Computed values

## a single In adatom at a B step (with a triangular microfacet) of Zn(0001)
PBEsol results
remark: the same calculation in r2SCAN+rVV10 missed its lab check on barriers
hopping activation energy along the base of the step: 0.069 eV
E_hop for descent over the step (from the upper edge): 0.215 eV
step-edge exchange barrier for downward transport, referenced to the adatom at the upper edge: 0.193 eV

## a single Cr adatom at a close-packed step of Pt(100)
r2SCAN+rVV10 results
remark: this method missed its lab check on barriers
hopping activation energy along the base of the step: 0.574 eV
E_hop for descent over the step (from the upper edge): 0.993 eV
step-edge exchange barrier for downward transport, referenced to the adatom at the upper edge: 0.706 eV